compound, space group, method, formation enthalpy [eV per atom]
hafnium vanadium molybdenum nitride (HfV₂MoN₂), Imm2, DFT-PBEsol, -0.89